Calculated properties

LuLiSiCO6 (space group R3, no. 146) was studied in WC (remark: doubtful: the cell and its end members may not have kept one structure), where its LiLuC2O6–LiLuSi2O6 mixing energy (R-3 endmembers as reference) equals 140.8 meV atom⁻¹.